Calculations on intermetallic PuIn (space group P4/mmm, #123) with PBEsol yield a DOS within ~0.2 eV of E_F of 2.381 states/eV per atom, an average Fermi velocity of 1.677 10⁵ m/s, a spin polarisation near the Fermi level of 81.57 % and a largest on-site spin moment of 5.185 Bohr magnetons.

With PBEsol, we obtain for a (1 1 0)-oriented intermetallic Ir3ZnGa2 surface (space group P4/mmm, #123) (thickness t = 8.5 Å) a DOS within ~0.2 eV of E_F of 0.541 states/eV per atom.

Calculations on a (3 1 1)-oriented intermetallic IrSn2 surface (space group Fm-3m, #225) (thickness t = 7.7 Å) with r2SCAN yield a DOS within ~0.2 eV of E_F of 0.694 states/eV per atom.

With SOGGA, we obtain for a (1 1 1)-oriented intermetallic YbPt3 surface (space group Pm-3m, #221) (thickness t = 4.7 Å) (remark: doubtful) a DOS within ~0.2 eV of E_F of 1.057 states/eV per atom.

With HISS, we obtain for a (11-20)-oriented intermetallic BaNiCu2 surface (space group R-3m, #166) (thickness t = 6.2 Å) a DOS within ~0.2 eV of E_F of 0.453 states/eV per atom.

With PBEsol, we obtain for a (0 0 1) slab of ullmannite (NiSbS) (thickness t = 8.8 Å) a DOS within ~0.2 eV of E_F of 0.439 states/eV per atom.

Calculations on a (0 1 0)-oriented La3Pt2NiZnSn2 surface (space group Amm2, #38) (thickness t = 19.4 Å) with r2SCAN yield a DOS within ~0.2 eV of E_F of 0.627 states/eV per atom.

With r²SCAN+SOC, we obtain for a (1 0 0) slab of strontium copper platinum germanide (SrCuPtGe2) (space group I-4m2, #119) (thickness t = 10.7 Å) (remark: doubtful) a DOS within ~0.2 eV of E_F of 0.455 states/eV per atom.